First-principles data

Q: What does DFT (PBEsol) give for pyrite-type MgO2 (-1.5% uniaxial deformation along [001])?
A: The V/N is 9.4 Å^3/atom.